Simulation summary

| formula | space group | system | functional | remark | result |
|---|---|---|---|---|---|
| Sb2(SO3)2(SO4) | C2/c | - | HSEsol | - | magnetic moment 0.00 Bohr magnetons per atom |
| zirconium diphosphide (ZrP2) | Pnma | - | DFT (r2SCAN) | - | enthalpy of formation -1.08 eV/atom |
| spinel magnesium scandium selenide | - | - | DFT (r2SCAN) | - | B_0 63 GPa |
| NaMn3V4O12 | Im-3 | - | DFT (r2SCAN) | - | D_calc 4.92 g/cm3; energy relative to competing phases 12 meV per atom; atomization energy per atom 5.61 eV/atom; density of states at the Fermi level 0.29 per eV per atom |
| MnFe2Ga3 | C2/m | - | DFT (r2SCAN) | - | shear modulus 64 GPa; Young's modulus (Y) 165 GPa |
| Li8Fe4O11 | P1 | - | hybrid DFT (HSE06) | - | calculated electronic band gap 2.11 eV |
| Mn12Ge5 | R32 | (12-32) surface | DFT (r2SCAN) | - | surface formation energy 1.32 J/m² |
| Sc4SnS2 | Cmcm | - | DFT (r2SCAN) | - | magnetic moment 0.00 Bohr magnetons per atom |
| Sc4Bi3Se | Cmmm | - | r2SCAN+rVV10 | - | magnetic moment 0.00 Bohr magnetons per atom |
| Fe3Co7 | C2/m | - | DFT (r2SCAN) | - | shear modulus 110 GPa; Young's modulus (Y) 280 GPa |
| Ti8O13 | R-3 | - | hybrid DFT (HSE06) | - | calculated minimum direct energy gap 0.64 eV |
| Rb3DyO3 | C2/m | - | hybrid DFT (HSE06) | 4f levels left out | calculated electronic band gap 3.46 eV |